First-principles data

With ωB97X-D3(BJ), we obtain for gaseous Si(OMe)3(acac) (name: (acetylacetonato)trimethoxysilane) a Hirshfeld charge on the Si atom of 0.52 e, a least positive Hirshfeld charge on one methoxo ligand of -0.21 e, a most positive Hirshfeld charge on one methoxo ligand of -0.18 e and a Hirshfeld charge on the acetylacetonato ligand of 0.05 e.